| Formula | Case | Functional | Remark | Result |
|---|---|---|---|---|
| anatase-type TiO₂ with a clean exposed (101) plane | ordered monolayer of the thiol C11H24OS (R-SH → RS* + H*, R = 11-hydroxyundecyl, H* on a surface anion), 2.58 × 10¹⁴ molecules/cm², 1 per cell | rev-vdW-DF2 | this kind of calculation missed its lab check; such changes were mostly too negative; protons moved, so the layer isn't quite the equation's product | change in work function on coating (the step in the vacuum level, with no band bending) -1.65 eV |
| bare Cu₂O(111) surface | ordered monolayer of the sulfonic acid C4H10O3S (R-SO3H → RSO3* + H*, R = butyl, H* on a surface anion), 3.23 × 10¹⁴ molecules/cm², 1 per cell | optB88-vdW on rev-vdW-DF2 geometries | this kind of calculation missed its lab check; such changes were mostly too negative; a non-stoichiometric surface may be more stable; includes a rearrangement of the surface | change in work function on coating (the step in the vacuum level, with no band bending) -0.85 eV |
| clean Au(111) | ordered monolayer of the thiol C11H24S (R-SH → RS* + ½ H2, R = undecyl), 4.58 × 10¹⁴ molecules/cm², 1 per cell | rev-vdW-DF2 | this kind of calculation missed its lab check; without the metal adatoms that real thiolates bind; such changes were mostly too negative; without the herringbone reconstruction | change in work function on coating -1.50 eV |
| clean Cu(100) | ordered monolayer of the phosphonic acid C2H7O3P (R-PO(OH)2 → RPO3H* + ½ H2, R = ethyl), 4.51 × 10¹⁴ molecules/cm², 2 per cell | BEEF-vdW on rev-vdW-DF2 geometries | this kind of calculation missed its lab check; such changes were mostly too negative | change in work function on coating -1.17 eV |